Calculated properties

LDA run on PdAl2 in Fm-3m, No. 225, -1.5% biaxial strain in the (110) plane finished: volume = 16 Å³/atom
r²SCAN run on Zr8Cu2FeNi in P422, No. 89 finished: volume = 19 Å³/atom